Computed values

ωB97X-D3(BJ) gives the gas-phase protolysis Cu(P(CH3)3)(acac) + CH3OH → Cu(P(CH3)3)(CH3O) + Hacac (Hacac: acetylacetone (enol), acac: acetylacetonate) a Δ$_r$S(298 K, 1 bar) of 23.5 J/(mol K) and a change in zero-point energy on reaction of 0.6 kJ mol⁻¹.
r2SCAN ΔSCF on r2SCAN+rVV10 geometries predicts that a B atom (in BH2; bonded to 2 H, and to 4 W of the surface) of the adsorbed product of the step BH3 → BH2* + H* on bare W(110) (coverage 0.88 per nm²) (remark: not checked against measurements; the product may have lower forms) has a shift in B 1s core ionisation energy (binding energy plus adsorbate-free surface work function) relative to boron attached to 3 H in BH$_3$ gas of -4.71 eV, an initial-state B 1s binding energy shift (vs. B bound to 3 H in gaseous BH$_3$, work function of the adsorbate-free surface added) of 0.55 eV and a final-state (FS) term of the B 1s CLS (ref. B bound to 3 H in BH$_3$ gas, adsorbate-free surface WF added) of -5.26 eV.
LC-ωPBE-D3(BJ)/SMD//B3LYP-D4 gives the aqueous cleavage of the Si-N bond of Si(NH2)2(OH)-NHSiH3 (a cluster model of silicon nitride) by HF (2 further explicit waters, etchant at 1 mol/L, associative path) (remark: this method missed its lab check; the change with temperature is unreliable; probably overstates the barrier, as another protonated group would leave first; a deeper minimum may come first, from which it would be higher; ωB97M-V's Si-N barriers are far below those from measured etch rates) a log10(k$_{Eyring}$/s⁻¹) per bond at 80 °C with 1 mol/L etchant of 5.4.
ωB97M-V/SMD//B3LYP-D4 gives aqueous-phase Ge–H scission of GeH$_3$-H by the NH$_2$O⁻ ion (3 further explicit waters, etchant at 1 mol/L, direct path with no adduct) (remark: this method missed its lab check; a lower path may exist; ωB97M-V's barriers for Ge and SiGe are far above those from measured etch rates) a gas-phase electronic contribution to the activation free energy at 25 °C of 111.3 kJ mol⁻¹, an implicit solvation term in ΔG‡ (25 °C) of -23.2 kJ mol⁻¹, a zero-point correction to the Gibbs free energy barrier at 25 °C of -8.9 kJ mol⁻¹, a thermal enthalpy correction to ΔG‡ (excluding ZPE) at 25 °C of 1.9 kJ mol⁻¹ and an entropic contribution (−TΔS‡) to the Gibbs free energy of activation at 25 °C of 35.9 kJ mol⁻¹.
r2SCAN+rVV10 predicts that the band of the rock of NH2 bonded to Si (2 modes per cell) at the reacting site before the step N-H* + SiMe3(NMe2) → N-SiMe3* + HNMe2 on β-Si$_3$N$_4$(10$\bar{1}$0) with NH$_2$ and NH coverages of 4.5 and 4.5 nm⁻² (1.3 nm² cell) (remark: such values missed their lab check in r2SCAN+rVV10) has a harmonic band position averaged over modes with intensities as weights of 933 cm⁻¹ and a harmonic wavenumber after deuteration (H → D) of 733 cm⁻¹.
r2SCAN+rVV10 predicts that a bilayer of H-MoSTe (S-Mo-Te from the bottom) in AbA BcB stacking (sites lettered from the bottom, anions in capitals) (remark: rough, as the gap is nearly or fully closed) has an interlayer separation measured between the facing planes of atoms of 3.269 Å, a rigid-layer shear mode frequency of 18.3 cm⁻¹ and a layer-breathing phonon frequency with the layers treated as rigid of 29.2 cm⁻¹.
PBE0-D3(BJ)//ωB97X-D3(BJ) predicts that the gas-phase reaction in which PH$_3$ adds oxidatively to the acetylacetonato complex Ir(acac)(CO)$_2$ to produce IrH(acac)(PH$_2$)(CO)$_2$ (acac: acetylacetonate) (remark: the same calculation in ωB97M-V missed its lab check on activation energies) has a 298 K activation enthalpy for the singlet channel measured from the separated-reactant asymptote of 77.1 kJ mol⁻¹.
PBEsol predicts that randomly placed interstitial B atoms in Al3Sc [Pm-3m] (2.9 per 100 lattice sites) has a root-mean-square displacement of atoms from their ideal lattice positions of 0.06 Å, a maximum principal strain relative to the perfect crystal at equal volume, in any cell, ±2 percentage points of 0.4 %, an average number of Al neighbors per interstitial atom of 4 and an average number of Sc neighbors per interstitial atom of 2.
PBEsol ΔSCF on r2SCAN geometries predicts that a W atom (bonded to 1 H at 1.84 Å and 11 W at 2.67 to 3.19 Å; bonded to the added H; 3.2 Å into the electrode from the electrode's outer plane that the polarization points away from) at interstitial H (3.1 Å into the electrode from the electrode's outer plane that the polarization points away from) in a stack of W(001)/Hf$_{0.5}$Zr$_{0.5}$O$_2$ (orthorhombic)/W(001) + 6.0 O/nm² (remark: atoms' shifts narrowly missed their lab check; one small model of the interface; the stack has a lower, rebuilt form) has a XPS binding-energy shift of W 4f from the same atom's defect-free value of 0.05 eV, an initial-state part of the defect-induced W 4f BE shift (same atom, with vs. without the defect) of 0.07 eV and a contribution of final-state screening to the tungsten 4f XPS shift compared with the same atom without the defect of -0.02 eV.
r2SCAN predicts that interstitial C at the coincidence interface of Si-terminated NiSi2(111) with O-terminated α-quartz SiO2(0001) (one solute atom per 0.88 nm², matched at 7:4 surface cells, rotated by 19.1°, SiO2 strained by 2.4% and 2.4%) (remark: not checked against measurements; an idealized interface, with no sites tried inside the SiO2; the partner has distorted) has an interstitial segregation energy from bulk NiSi$_2$ at the lowest-energy segregation site (negative if exothermic) of -2.25 eV.
r2SCAN on HSE06 geometries predicts that a scandium–vacancy defect pair (ScZr–VO) in monoclinic ZrO$_2$ (charge +2, spin 1/2, on the O site with 3 Zr at a mean 2.09 Å, about C1 symmetry, nucleus: Zr with 7 O at 2.04 to 2.28 Å, 4.66 Å from the atom with the most spin) (remark: the isotropic part lacks core polarization; in a test radical the isotropic part was over 25% off the all-electron value) has a ⁹¹Zr anisotropic hyperfine coupling constant b (A∥ = a + 2b) of -1.40 MHz.
rev-vdW-DF2 predicts that CH$_3$CH$_2$I on I-precovered Mo(110) (5.3 I/nm²) (1.12 nm² cell) (remark: this method missed its lab check on clean surfaces) has an adsorption energy E$_{ads}$ (negative = bound) of -0.77 eV and a shift in adsorption energy vs. the clean surface (positive if weaker) of 0.64 eV.
r2SCAN gives β-phase Ga$_2$O$_3$ (C2/m) at a doping level of 3.2×10²¹ cm⁻³ (P substituting for 8.33% of the Ga atoms) (periodic array of neutral dopants, site beside 4 O, at the undoped r2SCAN lattice, site symmetry m, no spin-orbit coupling) (remark: not checked against measurements; another form is close in energy, and other methods may prefer it) a folding-corrected conduction band slope dE/dk relative to the undoped band's, at the energy one electron per dopant would fill up to of 0.92, a spectral weight of the unfolded conduction band at the level corresponding to one electron per dopant of 81 %, a P-derived fraction of the conduction band (CB) at the nominal Fermi level for one electron per impurity of 2.9 % and a wavefunction weight of the undoped conduction band on the replaced atom, at the nominal Fermi level for one electron per impurity atom of 3.6 %.
HSE06-D3(BJ)//r2SCAN+rVV10 predicts that the reaction O-GaEt2* + H2O2 → O-GaEt(OOH)* + C2H6 (co-reactant's ligand exchange; following O-H* + GaEt3 → O-GaEt2* + C2H6; the grafted Ga is bonded to one O and one OH of the surface) on α-cristobalite SiO$_2$(101) slab with 4.9 single Si–OH groups per square nanometer of surface (1.63 nm² cell) (remark: r2SCAN+rVV10 missed its lab check on barriers) has an E$_a$ (from the adsorbed state) of 1.17 eV, a TS energy relative to isolated reactants of 0.37 eV and an E(TS) − E(adsorbed products) of 1.22 eV.
r2SCAN ΔSCF on r2SCAN+rVV10 geometries gives a surface Ti atom (bonded to 8 Si, and to S of the adsorbate; level with the adsorbate-free surface's top heavy atom) beside reacted SO2 (split into 2 × O (on Si and Ti) and S (on Si and Ti)) on clean C54-TiSi$_2$(001) (coverage 0.64 per nm²) (remark: its lab check passed, but had no case like this; the thin slab distorts; the surface is metastable, as it has a lower form; other products may be lower) a Ti 2p3/2 chemical shift referenced to the substrate's own Ti 2p3/2 line of 0.62 eV, an initial-state contribution to the substrate-referenced titanium 2p3/2 binding-energy shift of 0.88 eV and a final-state term of ΔE$_B$(Ti 2p3/2) relative to the substrate peak of -0.26 eV.
r2SCAN predicts that an O atom (bonded to 1 In, 2 Ga and 1 Zn; 3.05 Å from the defect) at an O vacancy holding one H (charge +1; as H on metal; the missing O was bonded to 1 In and 3 Ga; nearest metals Ga at 1.9 Å, Ga at 2.1 Å, Ga at 2.5 Å, In at 2.5 Å and Ga at 3.2 Å) in amorphous In-Ga-Zn-O (In:Ga:Zn = 1:4:1) (remark: such values missed their lab check; a learned potential made the glass) has an electric quadrupole coupling constant C_Q of the O-17 nucleus of 2.81 MHz and an asymmetry parameter η of the electric field gradient tensor of 0.37.
LAK on r2SCAN geometries predicts that an O atom (bonded to 1 In and 2 Ga at 1.84 to 2.08 Å) in amorphous In-Ga-Zn-O (In:Ga:Zn = 2:3:1) (defect-free, quenched sample 5) (remark: such values missed their lab check; a learned potential made the glass) has an electric quadrupole coupling constant C_Q of the O-17 nucleus of 2.84 MHz.
PBEsol on r2SCAN geometries predicts that a single interstitial Ir atom in a-MgSiO$_3$ (charge 0, mean over cells' lowest sites) (remark: not checked against measurements; a learned potential made the glass; the glass settled further in some cells) has an insertion energy relative to bulk Ir of 4.26 eV and an incorporation energy relative to an isolated Ir atom of -4.12 eV.
rev-vdW-DF2 gives the reaction Ni(dmap)* → Ni* + dmap* on Al/Ni-terminated NiAl(110) precovered with 5.3 Al(CH3) per nm² (0.94 nm² cell, dmap: 1-dimethylamino-2-propoxide) (remark: the saddle has no imaginary mode on a rigid slab; a lower path may have been missed; DFT didn't follow the whole path) a breaking Ni-N bond distance at the TS of 2.06 Å, a q$_{ads}$(TS), net Bader charge of -1.56 e and a ZPE correction to E$_a$,fwd of -0.02 eV.
harmonic transition-state theory on RPBE//rev-vdW-DF2 gives the reaction Si3H8* → SiH3SiHSiH3* + H* on Ru/Si-terminated CsCl-type RuSi(110) precovered with 2.1 tmm per nm² (0.97 nm² cell, tmm: trimethylenemethane) (remark: the surface itself rearranges; a bond is so stretched that an adsorbate may be little more than its pieces; the layer rearranges into a higher form than its reference, and a lower one may exist; the barrier may be far too high, as the path may not begin at the reactant's lowest pose) a log10 of the backward rate constant in site⁻¹ s⁻¹ at 300 °C and unit coverages of 8.9.
HSE06 gives Ar migration by the interstitial mechanism in CaF2 [Fm-3m] (path: the lowest for long-range travel, charge 0) (remark: not checked against measurements) a lowest principal component of the activation elastic dipole tensor, transition state minus the orientation average of the ground state (positive if the crystal expands) of -3.0 eV, a ΔP$_2$ (ΔP$_1$ ≤ ΔP$_2$ ≤ ΔP$_3$), principal values of the saddle-point elastic dipole minus the orientation-averaged ground-state dipole, positive = expansive of 1.6 eV and a largest eigenvalue of ΔP$_{ij}$ = P$_{ij}$(saddle) − ⟨P$_{ij}$(ground state)⟩ averaged over orientations (positive for lattice expansion) of 7.2 eV.
rev-vdW-DF2 predicts that an ordered monolayer of the alkyne C14H26 (R-C≡CH → RCC* + ½ H2, R = dodecyl) on (110) face of bare tantalum (remark: this kind of calculation missed its lab check) has a surface coverage that minimizes the energy per molecule (out of 3.72, 4.35 and 5.21) of 3.72 molecules/nm².
rev-vdW-DF2 gives the reaction RuCp2* → Ru(Cp)* + (Cp)* on Al-terminated RuAl(100) precovered with 16.1 H per nm² (1.61 nm² cell) (remark: this method missed its lab check on clean surfaces' barriers; the saddle is mainly another motion than the bond's breaking; it binds differently on the clean surface; the clean surface's value is doubtful) a ΔE$_a$,app (covered − clean), with gas-phase reference states of -1.46 eV.
ωB97M-V/SMD//B3LYP-D4 predicts that the first transition state for Ge-Si bond cleavage by F⁻ in the SiGe cluster model GeH$_2$(SiH$_3$)-SiH$_3$ in water (2 further explicit waters, etchant at 1 mol/L, direct path with no adduct; at this point: Ge-F forms, Ge-O forms and Ge-Si breaks) has an IAO charge on the central Ge atom of 0.70 e and an IAO atomic charge on the departing Si atom of -0.28 e.